DFT results

According to HSE06, Nb on the Hf site adjacent to Mg on the Hf site in monoclinic hafnium(IV) oxide (No. 14) (charge -2, spin 1/2, about C1 symmetry, nucleus: Hf with 7 O at 1.99 to 2.28 Å, 3.38 Å from the atom with the most spin) (remark: hardly checked against measurements for such a metal; the isotropic part lacks core polarization) has a smallest-magnitude principal value of the ¹⁷⁷Hf hyperfine tensor of 26.9 MHz, a ¹⁷⁷Hf principal hyperfine coupling constant (middle by magnitude) of 28.0 MHz and a ¹⁷⁷Hf principal hyperfine coupling constant (largest in magnitude) of 29.4 MHz.